tetragonal AlCd2CuTe4 (I-42m) / an optimally tuned hybrid with spin-orbit coupling / calculated bandgap: 1.9 eV